Computed values

With r2SCAN with the gap of HSE06, with independent particles, we obtain for HfOsPdSb2Zr (Pmm2) a film's extinction coefficient k at 365 nm of 2.82 and a film's refractive index n at 365 nm of 3.94.
With r2SCAN+D4, we obtain for Br2Cd2I2Te3 (P-3m1) a volume of 34 Å³ per atom.